BiGaO3 (Pmc21), Sn substituting for Bi, 1 in 6
functional: DD-RSH-CAM
remark: doubtful
calculated widest gap near the Fermi level: 1.948 eV

BaSiP2O8 (C2/m), Mo atom occupying a Si lattice site, 1 in 4
functional: DD-r2SCANH
remark: doubtful
calculated widest gap near the Fermi level: 4.489 eV